Calculated properties

Calculations on the gas-phase dissociative ionization e⁻ + Hacnac → CH3NHC(CH3)CHCO⁺ + CH3 + 2 e⁻ (parent molecule: 4-methylamino-3-penten-2-one) with CCSD(T)//ωB97X-D3(BJ) yield a minimum energy thermochemically required for the reaction at 0 K of 9.13 eV. Calculations on the reaction AsH2C(CH3)3(g) → AsHC(CH3)3* + H* (dissociative adsorption) at the two atoms of one dimer (bare Ge and bare Ge) on 2×1-reconstructed Ge(001), otherwise H-terminated (2.56 nm² supercell) with RPBE//r2SCAN+rVV10 (remark: not checked against measurements) yield an adsorption energy before reaction (negative if bound) of -0.20 eV and a reaction energy ΔE, separated reactants → product of -0.84 eV. Calculations on the reaction HBr* → Br* + H* on Si-terminated C54-TiSi2(111) precovered with 8.8 Br per nm² (supercell area of 1.36 nm²) with rev-vdW-DF2 (remark: this method missed its lab check on clean surfaces' barriers; the surface itself rearranges; the layer has a lower arrangement that the search missed; the layer rearranges into a higher form than its reference, and a lower one may exist; the search may have missed a lower arrangement of the layer; may include a further rebuilding of the surface; the layer is metastable) yield a reverse activation barrier from the separately adsorbed products of 2.07 eV. Calculations on InMe3 adsorbed on bare hexagonal La2O3(0001) (adsorbed as the whole molecule, 0.83 per square nanometre) with RPBE-D3//r2SCAN+rVV10 (remark: not checked against measurements) yield an E$_{ads}$ (negative for stable adsorption) of -1.15 eV. Calculations on a Ga atom (bonded to 4 O; 3.94 Å from the defect) at an O vacancy holding two H (charge 0; as two H on metals; the missing O was bonded to 3 In and 1 Ga; nearest metals Ga at 1.9 Å, In at 2.2 Å, In at 2.3 Å, In at 2.5 Å and In at 3.4 Å) in indium gallium oxide (amorphous, 2 In per 1 Ga) with LAK on r2SCAN geometries (remark: such values missed their lab check; a learned potential made the glass) yield a ⁷¹Ga QCC (C_Q) of 15.2 MHz. Calculations on Al-site Hf (HfAl) in α-Al$_{2}$O$_{3}$ (charge 0, spin 1/2, about C3 symmetry, nucleus: O with 4 Al at 1.86 to 1.98 Å, 3.3 Å from the atom with the most spin, mean of 3 alike) with hybrid DFT (HSE06) yield an a$_{iso}$(¹⁷O) of -21.7 MHz, an anisotropic ¹⁷O hyperfine coupling constant b (A∥ = a + 2b) of -1.85 MHz, a ¹⁷O quadrupolar coupling constant C$_{Q}$ of 2.30 MHz, an asymmetry of the EFG tensor of 0.38, an integrated spin magnetization in the atom's Voronoi volume of 0.032 electrons and a PAW-sphere s spin population of the atom of 0.002 electrons. With LAK on r2SCAN geometries, we obtain for an O atom (bonded to 2 In, 1 Ga and 1 Zn; to 1 In, 1 Ga and 1 Zn without the defect; 3.01 Å from the defect) at an O vacancy holding two H (charge 0; as two H on metals; the missing O was bonded to 1 In, 1 Ga and 2 Zn; nearest metals Zn at 1.9 Å, Ga at 1.9 Å, Zn at 2.2 Å, In at 2.8 Å and Ga at 3.4 Å) in amorphous indium gallium zinc oxide with an atomic ratio of In:Ga:Zn = 3:1:2 (remark: such values missed their lab check; a learned potential made the glass) an oxygen-17 quadrupolar coupling C_Q of 4.15 MHz. With one-shot HSE06 on r2SCAN+rVV10 orbitals and geometries, we obtain for a suspended 5-cation-layer-thick membrane cut parallel to the (110) plane of polar orthorhombic HfO$_{2}$ (Pmn2_1) (planes indexed using lattice constants 3.4, 5.1, 3.8 Å, surface oxygen replaced by NH, 2 on each face of the 47 Å² cell) (remark: not checked against measurements; sensitive to the arrangement of H; the k-mesh can miss a band edge) an ionisation energy (mean of both faces) of 6.39 eV, an electron affinity χ (two-surface average) of 1.42 eV and a calculated energy band gap (counting any surface states) of 4.97 eV.